{"compound": "Zr4Co7Si6", "space_group": "Im-3m", "method": "SCAN", "density of states within about 0.4 eV of the Fermi level [states/eV per atom]": 0.508}